According to B3LYP-D4/C-PCM with 12 explicit outer waters, [Ag(NH$_3$)$_2$]+ in water (singlet state, linear geometry) has a mean bond length from Ag to ammonia of 2.135 Å, a number of hydrogen bonds donated to the outer waters of 2 and a number of hydrogen bonds accepted from the outer waters of 0.00.